Simulation summary

Calculations on Cs2SeI6 (Fm-3m, no. 225) with GGA-PBEsol yield an effective mass of electrons of 0.20 m_e.